Computed values

- amorphous SiO$_2$ with 4.1 OH/nm², bis(ethylcyclopentadienyl)ruthenium adsorbed on a full inhibitor layer of butylphosphonic acid (bound by BuPO3H2 + OH* → PC4H10O3* + H2O; 3.4 per nm²), in-plane cell area 1.45 nm²: transition-state theory on optB88-vdW//r²SCAN+rVV10 (remark: not checked against measurements; one patch of a glass that a learned potential made; the slab has a lower form; with estimated vibrations) Arrhenius activation energy of molecular desorption (250 °C) 0.94 eV, log10 of the rate constant of molecular desorption in s⁻¹ (150 °C) 7.0, log10 of the rate constant of molecular desorption in s⁻¹ (250 °C) 9.2, log10 of the rate constant of molecular desorption in s⁻¹ (350 °C) 10.6
- amorphous TiO$_2$ with 4.1 OH/nm², tricarbonyl(trimethylenemethane)ruthenium adsorbed on a full inhibitor layer of (dimethylamino)trimethylsilane (bound by SiMe3(NMe2) + H* → SiC3H9* + C2H7N; 3.4 per nm²), less one molecule per cell,, in-plane cell area 1.46 nm²: transition-state theory on optB88-vdW//r²SCAN+rVV10 (remark: not checked against measurements; one patch of a glass that a learned potential made; with estimated vibrations) Arrhenius activation energy of molecular desorption (250 °C) 0.65 eV, log10 of the rate constant of molecular desorption in s⁻¹ (150 °C) 9.8, log10 of the rate constant of molecular desorption in s⁻¹ (250 °C) 11.3, log10 of the rate constant of molecular desorption in s⁻¹ (350 °C) 12.3
- bare (110) face of tungsten, methoxo(methyl)bis(methylcyclopentadienyl)hafnium adsorbed on a full inhibitor layer of trimethoxy(propyl)silane (bound by Si(nPr)(OMe)3 → SiC5H13O2* + CH2O* + ½ H2; 2.0 per nm²), less one molecule per cell,, in-plane cell area 1.48 nm²: transition-state theory on r²SCAN+rVV10 (remark: not checked against measurements; the reference layer relaxed to a lower form; with estimated vibrations) Arrhenius activation energy of molecular desorption (250 °C) 2.08 eV, log10 of the prefactor of molecular desorption in s⁻¹ (250 °C) 22.1, log10 of the rate constant of molecular desorption in s⁻¹ (150 °C) -2.7, log10 of the rate constant of molecular desorption in s⁻¹ (250 °C) 2.0, log10 of the rate constant of molecular desorption in s⁻¹ (350 °C) 5.2
- amorphous Al$_2$O$_3$ with 7.2 OH/nm², MoO2Cl2 adsorbed on a full inhibitor layer of CF3C2H4SH (bound by CF3C2H4SH + OH* → C3H4SF3* + H2O; 2.7 per nm²), less one molecule per cell,, in-plane cell area 1.11 nm²: transition-state theory on rev-vdW-DF2//r²SCAN+rVV10 (remark: not checked against measurements; one patch of a glass that a learned potential made; the slab has a lower form; with estimated vibrations) Arrhenius activation energy of molecular desorption (400 °C) 1.01 eV, log10 of the rate constant of molecular desorption in s⁻¹ (250 °C) 7.5, log10 of the rate constant of molecular desorption in s⁻¹ (400 °C) 9.7, log10 of the rate constant of molecular desorption in s⁻¹ (550 °C) 11.1
- a-Si$_3$N$_4$ with an areal density of 4.3 per nm² for NH$_2$ and 4.3 per nm² for NH, bis(cyclopentadienyl)ruthenium adsorbed on a full inhibitor layer of acetic acid (bound by AcOH + NH2* → C2H3O2* + NH3; 4.3 per nm²), less one molecule per cell,, in-plane cell area 1.16 nm²: transition-state theory on rev-vdW-DF2//r²SCAN+rVV10 (remark: not checked against measurements; one patch of a glass that a learned potential made; the slab has a lower form; with estimated vibrations) Arrhenius activation energy of molecular desorption (250 °C) 0.57 eV, log10 of the rate constant of molecular desorption in s⁻¹ (150 °C) 9.5, log10 of the rate constant of molecular desorption in s⁻¹ (250 °C) 10.8, log10 of the rate constant of molecular desorption in s⁻¹ (350 °C) 11.7
- bare (110) face of molybdenum, MoO2Br2 adsorbed on a full inhibitor layer of acetic acid (bound by AcOH → C2H3O* + O* + ½ H2; 3.9 per nm²), less one molecule per cell,, in-plane cell area 1.54 nm²: transition-state theory on r²SCAN+rVV10 (remark: not checked against measurements; with estimated vibrations) Arrhenius activation energy of molecular desorption (400 °C) 3.00 eV, log10 of the prefactor of molecular desorption in s⁻¹ (400 °C) 18.2, log10 of the rate constant of molecular desorption in s⁻¹ (250 °C) -10.7, log10 of the rate constant of molecular desorption in s⁻¹ (400 °C) -4.3, log10 of the rate constant of molecular desorption in s⁻¹ (550 °C) -0.2
- bare (0001) face of ruthenium, tetrakis(tert-butoxo)hafnium adsorbed on a full inhibitor layer of aniline (bound by aniline → C6H6N* + ½ H2; 1.9 per nm²), in-plane cell area 1.57 nm²: transition-state theory on optB88-vdW//r²SCAN+rVV10 (remark: not checked against measurements; with estimated vibrations) Arrhenius activation energy of molecular desorption (250 °C) 1.54 eV, log10 of the rate constant of molecular desorption in s⁻¹ (150 °C) 3.8, log10 of the rate constant of molecular desorption in s⁻¹ (250 °C) 7.3, log10 of the rate constant of molecular desorption in s⁻¹ (350 °C) 9.7
- amorphous HfO$_2$ with 6.7 OH/nm², tetrakis(dimethylamido)hafnium adsorbed on a full inhibitor layer of trimethoxy(phenyl)silane (bound by SiPh(OMe)3 + H* → SiC8H11O2* + CH4O; 2.5 per nm²), less one molecule per cell,, in-plane cell area 1.19 nm²: transition-state theory on r²SCAN+rVV10 (remark: not checked against measurements; one patch of a glass that a learned potential made; the reference layer relaxed to a lower form; with estimated vibrations) Arrhenius activation energy of molecular desorption (250 °C) 0.86 eV, log10 of the prefactor of molecular desorption in s⁻¹ (250 °C) 19.1, log10 of the rate constant of molecular desorption in s⁻¹ (150 °C) 8.8, log10 of the rate constant of molecular desorption in s⁻¹ (250 °C) 10.8, log10 of the rate constant of molecular desorption in s⁻¹ (350 °C) 12.1
- bare Cu(111), methanesulfonic acid adsorbed, 0.88 nm² cell: transition-state theory on r²SCAN+rVV10 Arrhenius activation energy of molecular desorption (250 °C) 0.64 eV, log10 of the prefactor of molecular desorption in s⁻¹ (250 °C) 16.6, log10 of the rate constant of molecular desorption in s⁻¹ (150 °C) 8.9, log10 of the rate constant of molecular desorption in s⁻¹ (250 °C) 10.4, log10 of the rate constant of molecular desorption in s⁻¹ (350 °C) 11.4, log10 of the rate constant of molecular desorption in s⁻¹ (450 °C) 12.1
- amorphous Ta$_2$O$_5$ with 4.7 OH/nm², tetrakis(dimethylamido)hafnium adsorbed on a full inhibitor layer of ethanol (bound by EtOH + OH* → C2H5O* + H2O; 4.7 per nm²), in-plane cell area 1.27 nm²: transition-state theory on optB88-vdW//r²SCAN+rVV10 (remark: not checked against measurements; one patch of a glass that a learned potential made; the slab has a lower form; with estimated vibrations) Arrhenius activation energy of molecular desorption (250 °C) 1.19 eV, log10 of the rate constant of molecular desorption in s⁻¹ (150 °C) 9.5, log10 of the rate constant of molecular desorption in s⁻¹ (250 °C) 12.2